Crystal, Space group, Theory, Volume [Å³/atom]
La₂Co₅Si₄, Fmmm, r²SCAN, 16
europium(II) bromide, P4/n, r²SCAN+rVV10, 31